{"formula": "CaAgSb", "sg": "#62", "case": "conduction electrons", "xc": "r²SCAN + spin-orbit coupling", "remark": "The undoped crystal's own electrons and holes change the coefficient by 10 μV/K or more up to 10¹⁹ per cm³ at 300 K, up to 10¹⁹ at 600 K and up to 10²⁰ at 900 K, and the second set's often at heavier doping and lower temperature too. Those values, of which some even have their sign reversed, hang on the gap, and on giving electrons and holes the same relaxation time. r2SCAN usually makes a gap too narrow. HSE06 gives these bands a gap of 0.33 eV", "Seebeck coefficient at 600 K (doping 1e+18 per cm³) [μV/K]": 20, "Seebeck coefficient at 600 K (doping 1e+19 per cm³) [μV/K]": -104, "Seebeck coefficient at 600 K (doping 1e+20 per cm³) [μV/K]": -198, "Seebeck coefficient at 600 K (doping 1e+21 per cm³) [μV/K]": -76}
{"formula": "Sr₄Bi₂O", "sg": "#107", "case": "conduction electrons", "xc": "r²SCAN + spin-orbit coupling", "remark": "The undoped crystal's own electrons and holes change the coefficient by 10 μV/K or more up to 10¹⁸ per cm³ at 900 K, and the second set's often at heavier doping and lower temperature too. Those values hang on the gap, and on giving electrons and holes the same relaxation time. r2SCAN usually makes a gap too narrow. HSE06 gives these bands a gap of 0.88 eV", "Seebeck coefficient at 600 K (doping 1e+18 per cm³) [μV/K]": -436, "Seebeck coefficient at 600 K (doping 1e+19 per cm³) [μV/K]": -246, "Seebeck coefficient at 600 K (doping 1e+20 per cm³) [μV/K]": -106}
{"formula": "SbTeI", "sg": "C2/m", "case": "holes", "xc": "r²SCAN + spin-orbit coupling", "remark": "The undoped crystal's own electrons and holes change the coefficient by 10 μV/K or more up to 10¹⁹ per cm³ at 900 K, and the second set's often at heavier doping and lower temperature too. Those values hang on the gap, and on giving electrons and holes the same relaxation time. r2SCAN usually makes a gap too narrow. HSE06 gives these bands a gap of 1.04 eV", "Seebeck coefficient at 600 K (doping 1e+18 per cm³) [μV/K]": 652, "Seebeck coefficient at 600 K (doping 1e+19 per cm³) [μV/K]": 459, "Seebeck coefficient at 600 K (doping 1e+20 per cm³) [μV/K]": 269, "Seebeck coefficient at 600 K (doping 1e+21 per cm³) [μV/K]": 116}
{"formula": "Hg₃TeSe₂", "sg": "#9", "case": "mobile holes (h⁺)", "xc": "HSE06 + spin-orbit coupling", "Seebeck coefficient at 600 K (doping 1e+18 per cm³) [μV/K]": -52, "Seebeck coefficient at 600 K (doping 1e+19 per cm³) [μV/K]": 44, "Seebeck coefficient at 600 K (doping 1e+20 per cm³) [μV/K]": 162, "Seebeck coefficient at 600 K (doping 1e+21 per cm³) [μV/K]": 55}
{"formula": "Ag3Hg2In3Te8", "sg": "P-4", "case": "electrons", "xc": "r²SCAN + spin-orbit coupling", "remark": "The undoped crystal's own electrons and holes change the coefficient by 10 μV/K or more up to 10¹⁸ per cm³ at 600 K and up to 10¹⁹ at 900 K, and the second set's often at heavier doping and lower temperature too. Those values hang on the gap, and on giving electrons and holes the same relaxation time. r2SCAN usually makes a gap too narrow. HSE06 gives these bands a gap of 0.48 eV", "Seebeck coefficient at 600 K (doping 1e+18 per cm³) [μV/K]": -120, "Seebeck coefficient at 600 K (doping 1e+19 per cm³) [μV/K]": -89}
{"formula": "cesium permanganate", "sg": "#62", "case": "conduction electrons", "xc": "HSE06 + spin-orbit coupling", "remark": "The electrons are so heavy that they may hop rather than move in bands, which the calculation assumes", "Seebeck coefficient at 600 K (doping 1e+18 per cm³) [μV/K]": -826, "Seebeck coefficient at 600 K (doping 1e+19 per cm³) [μV/K]": -628, "Seebeck coefficient at 600 K (doping 1e+20 per cm³) [μV/K]": -430, "Seebeck coefficient at 600 K (doping 1e+21 per cm³) [μV/K]": -232}
{"formula": "Cu₃NbSeS₃", "sg": "#160", "case": "conduction electrons", "xc": "r²SCAN + spin-orbit coupling", "Seebeck coefficient at 600 K (doping 1e+18 per cm³) [μV/K]": -706, "Seebeck coefficient at 600 K (doping 1e+19 per cm³) [μV/K]": -507, "Seebeck coefficient at 600 K (doping 1e+20 per cm³) [μV/K]": -311, "Seebeck coefficient at 600 K (doping 1e+21 per cm³) [μV/K]": -128}
{"formula": "Sr₂CaBi₂", "sg": "#164", "case": "mobile holes (h⁺)", "xc": "r²SCAN + spin-orbit coupling", "remark": "The undoped crystal's own electrons and holes change the coefficient by 10 μV/K or more up to 10¹⁸ per cm³ at 600 K and up to 10¹⁹ at 900 K, and the second set's often at heavier doping and lower temperature too. Those values hang on the gap, and on giving electrons and holes the same relaxation time. r2SCAN usually makes a gap too narrow. HSE06 gives these bands a gap of 0.32 eV", "Seebeck coefficient at 600 K (doping 1e+18 per cm³) [μV/K]": 391, "Seebeck coefficient at 600 K (doping 1e+19 per cm³) [μV/K]": 302, "Seebeck coefficient at 600 K (doping 1e+20 per cm³) [μV/K]": 137, "Seebeck coefficient at 600 K (doping 1e+21 per cm³) [μV/K]": 41}
{"formula": "CaSc₂TiO₆", "sg": "#146", "case": "conduction electrons", "xc": "HSE06 + spin-orbit coupling", "remark": "The electrons are so heavy that they may hop rather than move in bands, which the calculation assumes", "Seebeck coefficient at 600 K (doping 1e+18 per cm³) [μV/K]": -891, "Seebeck coefficient at 600 K (doping 1e+19 per cm³) [μV/K]": -693, "Seebeck coefficient at 600 K (doping 1e+20 per cm³) [μV/K]": -494, "Seebeck coefficient at 600 K (doping 1e+21 per cm³) [μV/K]": -295}
{"formula": "AgGa₃As₂Se₂", "sg": "#115", "case": "conduction electrons", "xc": "r²SCAN + spin-orbit coupling", "remark": "The undoped crystal's own electrons and holes change the coefficient by 10 μV/K or more up to 10¹⁸ per cm³ at 900 K, and the second set's often at heavier doping and lower temperature too. Those values hang on the gap, and on giving electrons and holes the same relaxation time. r2SCAN usually makes a gap too narrow. HSE06 gives these bands a gap of 0.87 eV", "Seebeck coefficient at 600 K (doping 1e+18 per cm³) [μV/K]": -242, "Seebeck coefficient at 600 K (doping 1e+19 per cm³) [μV/K]": -102}
{"formula": "Ba₃Sr₃As₄P₂", "sg": "#189", "case": "mobile holes (h⁺)", "xc": "HSE06 + spin-orbit coupling", "Seebeck coefficient at 600 K (doping 1e+18 per cm³) [μV/K]": 556, "Seebeck coefficient at 600 K (doping 1e+19 per cm³) [μV/K]": 361, "Seebeck coefficient at 600 K (doping 1e+20 per cm³) [μV/K]": 185, "Seebeck coefficient at 600 K (doping 1e+21 per cm³) [μV/K]": 66}
{"formula": "strontium borohydride", "sg": "#60", "case": "conduction electrons", "xc": "r²SCAN + spin-orbit coupling", "Seebeck coefficient at 600 K (doping 1e+18 per cm³) [μV/K]": -674, "Seebeck coefficient at 600 K (doping 1e+19 per cm³) [μV/K]": -476, "Seebeck coefficient at 600 K (doping 1e+20 per cm³) [μV/K]": -283, "Seebeck coefficient at 600 K (doping 1e+21 per cm³) [μV/K]": -114}
{"formula": "BaY₂Si₃O₁₀", "sg": "#11", "case": "conduction electrons", "xc": "HSE06 + spin-orbit coupling", "Seebeck coefficient at 600 K (doping 1e+18 per cm³) [μV/K]": -485, "Seebeck coefficient at 600 K (doping 1e+19 per cm³) [μV/K]": -290, "Seebeck coefficient at 600 K (doping 1e+20 per cm³) [μV/K]": -120}
{"formula": "Ta₂Co₂AlSb", "sg": "#122", "case": "mobile holes (h⁺)", "xc": "HSE06 + spin-orbit coupling", "Seebeck coefficient at 600 K (doping 1e+18 per cm³) [μV/K]": 671, "Seebeck coefficient at 600 K (doping 1e+19 per cm³) [μV/K]": 474, "Seebeck coefficient at 600 K (doping 1e+20 per cm³) [μV/K]": 284, "Seebeck coefficient at 600 K (doping 1e+21 per cm³) [μV/K]": 139}
{"formula": "potassium strontium carbonate fluoride", "sg": "#187", "case": "mobile holes (h⁺)", "xc": "HSE06 + spin-orbit coupling", "Seebeck coefficient at 600 K (doping 1e+18 per cm³) [μV/K]": 721, "Seebeck coefficient at 600 K (doping 1e+19 per cm³) [μV/K]": 522, "Seebeck coefficient at 600 K (doping 1e+20 per cm³) [μV/K]": 324, "Seebeck coefficient at 600 K (doping 1e+21 per cm³) [μV/K]": 129}
{"formula": "Ba₃ZnPtO₆", "sg": "#167", "case": "mobile holes (h⁺)", "xc": "r²SCAN + spin-orbit coupling", "Seebeck coefficient at 600 K (doping 1e+18 per cm³) [μV/K]": 756, "Seebeck coefficient at 600 K (doping 1e+19 per cm³) [μV/K]": 558, "Seebeck coefficient at 600 K (doping 1e+20 per cm³) [μV/K]": 359, "Seebeck coefficient at 600 K (doping 1e+21 per cm³) [μV/K]": 153}